Simulation summary

In experiments on unstrained Zr0.25Nb0.75 (alloy), the band gap is 0 eV (metallic, no gap). We ran LAK on ZrNb$_3$ (Cmmm, no. 65) (ε$_{biax}$ = +2.4% in the (001) plane) and found that its theoretical bandgap energy is 0.00 eV.
We ran GGA-PBE on WMoCuAl5 (P4/mmm) (-1.6% biaxial strain in the (001) plane) and found that its average volume per atom is 14.4 Å^3/atom.
We ran GGA-PBE on BiYO$_3$ (Pmm2, no. 25) and found that its hole eff. mass (directional harmonic avg.) is 1.024 m_0.
When Pt$_6$PbSb (P4/mmm, no. 123) (+1.5% uniaxial deformation along [110]) is calculated with GGA-PBE, the DOS within ~0.2 eV of E$_F$ is 0.527 states/eV per atom, the energy relative to the unstrained structure is 0.915 meV per atom and the uniaxial stress (+ tensile, − compressive) is 0.858 GPa.
We ran GGA-PBEsol on NbP (Fm$\bar{3}$m, no. 225) and found that its isotropic aggregate V$_P$ is 6.862 km s⁻¹, its polycrystalline shear wave velocity is 3.730 km s⁻¹ and its Debye temperature from elastic constants is 493.6 K.
We ran HSE03 on a two-dimensional crystal of WSSe and found that its EA is 3.55 eV.
When Ge$_2$C$_3$ (R3m, no. 160) (lattice fixed to that of Si$_2$C$_3$) is calculated with r²SCAN, the DOS within ~0.2 eV of E$_F$ is 0.140 states/eV per atom.
When ordered Sn$_{0.75}$Si$_{0.25}$O$_2$ (R$\bar{3}$, no. 148) is calculated with SevenNet-0 (machine-learned potential), the Voigt–Reuss–Hill shear modulus is 105.2 GPa, the E$_{Hill}$ is 271.6 GPa, the elastic tensor component C$_{11}$ is 394.2 GPa, the elastic tensor component C$_{12}$ is 166.7 GPa, the elastic tensor component C$_{13}$ is 106.2 GPa and the elastic tensor component C$_{33}$ is 399.1 GPa.
When Ti$_4$NbN$_5$ (C2/m, no. 12) (ε$_{biax}$ = +1.5% in the (100) plane) is calculated with optB88-vdW, the DOS within ~0.2 eV of E$_F$ is 0.453 states/eV per atom.
When BaPbZr$_2$O$_6$ (Amm2, no. 38) is calculated with HSEsol, the theoretical direct band gap is 4.608 eV.
We ran r²SCAN on δ-Ni2Al3 (P-3m1) and found that its average volume per atom is 13.5 Å^3/atom.
When NaLaBiI (P4/mmm) is calculated with GGA-PBE, the elastic tensor component C$_{44}$ is 10.49 GPa, the Poisson's ratio (Voigt–Reuss–Hill average) is 0.268, the isotropic aggregate V$_P$ is 3.083 km s⁻¹, the polycrystalline shear wave velocity is 1.735 km s⁻¹ and the Debye temperature from elastic constants is 173.7 K.
We ran GGA-PBEsol on In$_6$As$_3$SbP$_2$ (P31m, no. 157) (-3% uniaxial deformation along [0001]) and found that its average volume per atom is 27.7 Å^3/atom.
When In2Sb2PAs3 (Pmm2) is calculated with GGA-PBE, the DOS within ~0.2 eV of E$_F$ is 0.271 states/eV per atom.
When Y2BiSbO7 (Imma) is calculated with BLYP, the average electron effective mass is 0.71 m_0.
When GeSnS$_2$Se$_2$ (P3m1, no. 156) is calculated with optB88-vdW (remark: doubtful: the gap is so narrow that the bands may be inverted), the average electron effective mass is 0.38 m_0.